Simulation summary

DFT-r2SCAN run on Nb4TiN5 (I4/mmm), (110) surface, 6.6 Å film finished: work function Φ = 2.90 eV
DFT-PBE run on RuIr (Pmmn), (001) surface, 4.7 Å film finished: work function Φ = 4.87 eV
DFT (LDA) run on Si2CGe (11-20) (P3m1), 5.1 Å film finished: work function Φ = 4.94 eV
DFT-r2SCAN run on NbNiSi (110) (F-43m), 9.9 Å film finished: work function Φ = 4.64 eV